First-principles data

According to PET-OMat-S (machine-learned potential), Ba4AgIn [P4/mmm] has a heat of formation of -0.25 eV per atom.
According to BEEF-vdW, Sr2HgP2 [Cmc21] has a heat of formation of -0.81 eV per atom.
According to PET-MAD-S 1.6 (machine-learned potential), Ta2NbRu3GeSi2 [Amm2] has a heat of formation of -0.58 eV per atom.
At the LDA level, TiP2O6F2 [P-3m1] (remark: doubtful: it includes the strain energy of another functional's geometry) shows a heat of formation of -2.83 eV per atom.
According to GGA-PBEsol, Zn3CdAs4O14 [P1] has a heat of formation of -1.34 eV per atom.
At the r2SCAN+D3(BJ) level, Hf3TiSe8 [P-3m1] shows a heat of formation of -1.49 eV per atom.
At the GGA-PBEsol level, Mg2Ge2Se2STe3 [Cm] shows a heat of formation of -0.39 eV per atom.
At the r²SCAN level, Ru2Co2NiAl5 [Amm2] shows a heat of formation of -0.66 eV per atom.
At the SevenNet-0 (machine-learned potential) level, Ge2N2O [Cmc21] shows a heat of formation of -0.59 eV per atom.
At the GGA-PBEsol level, BaPb4Te2S3 [Imm2] shows a heat of formation of -0.73 eV per atom.
At the GGA-PBEsol level, Na4MgSi2Se6 [C2] shows a heat of formation of -0.95 eV per atom.
According to LDA, a sheet of TiSn3S2Se6 [Cm] (1 layer) (remark: doubtful: it includes the strain energy of another functional's geometry) has a heat of formation of -0.50 eV per atom.